Simulation summary

## RuGa2 (space group Fddd), at 3 GPa
HSE06 results
volume per atom: 13.7 Å³/atom

## Li2AlBS4 (space group I-4)
r²SCAN results
volume per atom: 17.4 Å³/atom

## CaZnPH (space group R-3m)
rev-vdW-DF2 results
volume per atom: 16.7 Å³/atom

## Ba2Ag2SO3 (space group Fmmm)
HSE06 results
volume per atom: 19.3 Å³/atom

## MgAg2SnSSe3 (space group Cm)
r²SCAN results
volume per atom: 26.5 Å³/atom

## InGa2Al3Sb6 (space group P3m1), +1% biaxial strain in the (11-20) plane
AM05 results
volume per atom: 30.5 Å³/atom

## CrCo2In (space group Fm-3m)
r²SCAN results
volume per atom: 13.1 Å³/atom

## KCdSbBr5Cl (space group P1)
r²SCAN results
volume per atom: 35.0 Å³/atom

## K2TiBr4Cl2 (space group I4/mmm)
GGA-PBEsol results
volume per atom: 28.7 Å³/atom

## ZrMnCoGe (space group F-43m)
PET-OMat-S (machine-learned potential) results
volume per atom: 13.7 Å³/atom

## HfTaNbIr (space group F-43m)
SevenNet-l3i5 (machine-learned potential) results
volume per atom: 17.7 Å³/atom

## ordered SrZnGe0.5Sn0.5 (space group P-6m2)
optB88-vdW results
volume per atom: 27.1 Å³/atom